Computed values

| Compound | System | Method | Remark | Result |
|---|---|---|---|---|
| a-Al2O3 with F coverage of 7.2 nm⁻² | surface Al atom (bonded to F and 4 O, and to O of the adsorbate; 1.7 Å below the adsorbate-free surface's top heavy atom) beside intact adsorbed iPrOH, coverage 0.90 per nm² | r2SCAN+rVV10 | one small patch, and a learned potential made the glass; the surface is metastable, as it has a lower form | Al–F bond length 1.82 Å; Al-O bond length (min) 1.84 Å; d_max(Al–O) 2.12 Å; distance from surface Al to the bonded O atom of the adsorbate 1.90 Å |
| NH2/NH-terminated amorphous Si3N4 (4.3 NH2/nm², 4.3 NH/nm²) | reaction NH2* + ethanedithiol → C2H5S2* + NH3 (ethanedithiol = 1,2-ethanedithiol), 1.16 nm² cell | optB88-vdW//r2SCAN+rVV10 | r2SCAN+rVV10 missed its lab check on barriers; a higher saddle may lie on the way; its edge-sharing tetrahedra may be unusually reactive; one patch of a glass that a learned potential made; the saddle covers only part of the step; the slab has a lower form | energy barrier with respect to the adsorbed state 0.91 eV; apparent activation energy relative to the separated reactants 0.02 eV |
| adsorbed CH3C(C)CHC(CH)CH3 on Ru(10-15) | - | optB88-vdW//rev-vdW-DF2 | the same calculation in rev-vdW-DF2 missed its lab check | formation energy with CH4(g) and H2(g) as reference states 4.66 eV |
| amorphous InGaZnO_x (In/Ga/Zn molar ratio 1/3/2) | Ga atom (bonded to 3 O and 1 H; to 4 O without the defect; 1.72 Å from the defect) at an O vacancy holding one H (charge +1; as H on metal; the missing O was bonded to 2 Ga and 1 Zn; nearest metals Ga at 2.0 Å, Ga at 2.0 Å, Zn at 2.9 Å, Ga at 3.2 Å and Ga at 3.3 Å) | HSE06 on r2SCAN geometries | such values missed their lab check; a learned potential made the glass | nuclear quadrupole coupling constant C_Q of ⁷¹Ga 25.0 MHz |
| gaseous Si(SiH3) | name: (silyl)silicon | ωB97M-V//ωB97X-D3(BJ) | - | Si 3p character of the excess-electron orbital in the relaxed anion 92 %; H 1s character of the excess-electron orbital in the relaxed anion 6 %; RMS orbital radius of the additional electron in the relaxed negative ion 1.9 Å |
| an extra Ru atom in amorphous Al3O3N | charge +2, mean over cells' lowest sites | r2SCAN | this method missed its lab check; a learned potential made the glass | nearest-neighbor distance of Ru 1.97 Å |
| Pca2₁ Hf0.5Zr0.5O2 with 3.12% Ca on cation sites, compensated by vacancies on 1.56% of O sites | (001) film at -2% biaxial strain, one quasi-random Zr16Hf15CaO63 cell, uniform polarization reversal through the tetragonal structure | PBEsol | the same calculation in r2SCAN+rVV10 missed its lab check; real films switch at far lower fields | ideal coercive field from the steepest point of the switching energy profile, forward 10.0 MV/cm; Ec,int from the path's maximum slope, backward direction 8.0 MV/cm |
| two-step (AB) thermal ALD of Mo on single-crystal Mo(321), A = MoOCl4, B = NH3 | doses: 10 Pa for 2 s then 100 Pa for 10 s, with 5 s purges | a mean-field microkinetic model on r2SCAN+rVV10//rev-vdW-DF2 (worse than guessing on published processes) | this model missed its lab check; every site acts as a step edge in the model; saturation is unsure, as dense layers rebuild the surface; no growth of Mo, with solid MoO2 favoured; that may be false, as this functional puts deposition too far uphill | net growth per cycle (GPC) of Mo at 100 °C 0.00 atoms/nm²; net growth per cycle (GPC) of Mo at 200 °C 0.00 atoms/nm²; net growth per cycle (GPC) of Mo at 300 °C 0.00 atoms/nm²; net growth per cycle (GPC) of Mo at 400 °C 0.00 atoms/nm² |